Simulation summary

AlGaNAs (space group Pmm2, no. 25) / DFT (PBE) / density of states within about 0.2 eV of the Fermi energy: 0.155 states/eV per atom / average v<sub>F</sub>: 4.463 10⁵ m/s
SnVSSe<sub>3</sub> (space group P3m1, no. 156) / rev-vdW-DF2 / density of states within about 0.2 eV of the Fermi energy: 0.558 states/eV per atom / near-E<sub>F</sub> spin polarization: 71.03 % / maximum local spin moment: 1.262 Bohr magnetons
TaSi<sub>4</sub>C<sub>5</sub> (space group P3m1, no. 156), ε<sub>biax</sub> = +1.5% in the (0001) plane / GFN1-xTB (tight binding) / density of states within about 0.2 eV of the Fermi energy: 0.333 states/eV per atom / elastic strain energy: 6.354 meV per atom / average in-plane stress (σ<sub>xx</sub> + σ<sub>yy</sub>)/2 (tensile > 0): 5.856 GPa
B1 HfN / AM05 / density of states within about 0.2 eV of the Fermi energy: 0.298 states/eV per atom / average v<sub>F</sub>: 11.09 10⁵ m/s